[r2SCAN] Heusler Co2TiGa, (100) surface, TiGa-terminated, with 2 Co beneath: work function = 3.8 eV
[r2SCAN+rVV10] tin selenohypodiphosphate in #14, (011) surface, Se-terminated, with Sn beneath, from the bulk band edges: electron affinity = 4.2 eV
[r2SCAN+rVV10 with HSE06 band edges] SrCaTeSe in R3m, interstitial H, in the growth that favours it most: formation energy with Fermi level in mid gap = 1.76 eV
[r2SCAN] monoclinic hafnium oxide in #14, S_O–Ca_Hf center: binding energy (positive if they attract) (Ca_Hf(-2) + S_O(+4) → Ca_Hf–S_O(+2)) = 2.64 eV, binding energy (positive if they attract) (Ca_Hf(-2) + S_O(+2) → Ca_Hf–S_O(0)) = 1.67 eV, binding energy (positive if they attract) (Ca_Hf(-2) + S_O(0) → Ca_Hf–S_O(-2)) = 0.35 eV
[HSE06] Cu2TiS3 in #12, (100) surface, Cu-terminated, with S beneath, from the bulk band edges: ionization energy = 5.3 eV
[r2SCAN with HSE06 band edges] BaSi7N10 in #7, V_Ba defect (remark: further charges may be stable): unpaired electrons (charge -1) = 1, unpaired electrons (charge -2) = 0.00
[r2SCAN+rVV10 with HSE06 band edges] Tl3BSe3 in #11, Tl_Se defect, Wyckoff position 2e at (0.31, 0.25, 0.55) (remark: further charges may be stable): zero phonon line (electron capture at charge +3) = 0.70 eV, relaxation energy (electron capture at charge +3) = 0.41 eV, mean phonon energy (electron capture at charge +3) = 9 meV, lower bound on the Huang Rhys factor (electron capture at charge +3) = 46.2, classical barrier to nonradiative capture (electron capture at charge +3) = 0.05 eV
[r2SCAN with HSE06 band edges] Be2SnGeP4 in I-4, Sm on Sn's site (remark: 4f levels left out): transition level above valence band (+1/0) = 0.18 eV, transition level below conduction band (+1/0) = 1.45 eV, transition level above valence band (0/-1) = 0.31 eV, transition level below conduction band (0/-1) = 1.31 eV
[RPA+ on r2SCAN's orbitals] bixbyite indium oxide, diffusion of interstitial Sb, +3 charge state (remark: In r2SCAN a form with the displaced host atom further from the guest, or the host further rearranged, lies up to 0.4 eV below the lowest compact form; this method missed its lab check): migration barrier (in all three dimensions) = 1.35 eV
[r2SCAN with HSE06 band edges] carbon in #227, Pd_i defect, optimal growth conditions for forming the defect: formation energy with Fermi level in mid gap = 22.63 eV
[HSE06] HfSiO4 in I41/amd, vacancy of O next to interstitial H (remark: some electrons of v_O(-3) may be the host's own): binding energy (positive if they attract) (Fermi level at the conduction band's bottom) = 0.05 eV
[HSE06] CaZn2(PO4)2 in P-1, (010) surface, ending in O over Zn, from the bulk band edges: electron affinity = 2.5 eV
[r2SCAN] KNbS2 in P63/mmc, (10-10) surface, ending in half a plane of KNb over S, from the bulk band edges: electron affinity = 1.6 eV
[r2SCAN] GdV2Al20 in #227, (110) surface, terminated by 5 Al, with 2 Al beneath: work function = 4.1 eV
[HSE06] Sb2S2.688Se0.312 in #62, disordered solid solution: computed band gap with spin-orbit coupling = 1.73 eV, computed least direct gap = 1.91 eV, computed gap bowing = 0.25 eV
[r2SCAN] Sc2Cr4Si5 in #72, (110) surface, Cr-terminated, with Sc beneath and, on the other side, Sc-terminated, with 4 Si beneath: mean surface energy = 1.92 J/m², mean tensile surface stress averaged over directions = 0.2 N/m